First-principles data

According to PET-OMat-S (machine-learned potential), a neutral Si vacancy in beta-Si3N4 (P63/m) (28-atom cell, Si-rich) has a formation energy of 11.24 eV.

According to DFT-PBE, a neutral Si vacancy (site 2 of 2) in HfZrSi2O8 (I-4) (60-atom cell, from the pure elements) has a formation energy of 13.62 eV.

According to MACE-MPA-0 (machine-learned potential), a neutral iron vacancy (V$_\text{Fe}$) in iron aluminum hydride Fe$_3$AlH (Pm$\bar{3}$m) (40 atoms per supercell, pure elements as reference) has a formation energy of 1.10 eV.

At the PET-OMAD-S (machine-learned potential) level, a neutral germanium vacancy (V$_\text{Ge}$) in ordered Ge$_{0.125}$Si$_{0.875}$ (R3) (Si-rich limit, 32-atom supercell) shows a formation energy of 2.43 eV.

At the SCAN level, the neutral fluorine interstitial (F$_\text{i}$) in rock-salt PbSe (Se-rich limit, 32-atom supercell) (remark: doubtful: it includes the strain energy of another functional's geometry) shows a formation energy of -2.08 eV.

According to DFT-PBEsol, a neutral Si-on-C antisite (site 3 of 4) in C2Si (P3m1) (under -1.2% of biaxial strain in the (0001) plane ({111} on the underlying cubic axes), 24-atom cell, Si-rich) has a formation energy of 6.27 eV.

According to DFT-PBE, a neutral niobium vacancy (V$_\text{Nb}$) in titanium niobium silicide TiNbSi$_4$ (Amm2) (30 atoms per supercell, pure elements as reference) has a formation energy of 1.71 eV.

According to DFT-r2SCAN, a neutral nitrogen vacancy (V$_\text{N}$) in Ga$_2$NAs (P3m1) (36 atoms per supercell, pure elements as reference) (remark: doubtful: it includes the strain energy of another functional's geometry) has a formation energy of 0.84 eV.

According to SevenNet-l3i5 (machine-learned potential), a neutral Co vacancy in Co2CrSi (Fm-3m) (32-atom cell, from the pure elements) has a formation energy of 0.84 eV.

According to LAK, a neutral indium vacancy (V$_\text{In}$) in indium gallium nitride InGa$_2$N$_3$ (I$\bar{4}$m2) (30 atoms per supercell, pure elements as reference) (remark: doubtful: it includes the strain energy of another functional's geometry) has a formation energy of 5.45 eV.

At the PBE+D3(BJ) level, a neutral sulfur-on-tellurium antisite defect (S$_\text{Te}$) (site 2 of 3) in ordered Sb$_2$S$_{1.5}$Te$_{1.5}$ (Cm) (30 atoms per supercell, pure elements as reference) shows a formation energy of -0.23 eV.

According to SevenNet-0 (machine-learned potential), a neutral sulfur-on-iron antisite defect (S$_\text{Fe}$) in marcasite FeS$_2$ (Pnnm) (biaxially strained by +2% in the (001) plane, supercell of 24 atoms, iron-rich) has a formation energy of 4.43 eV.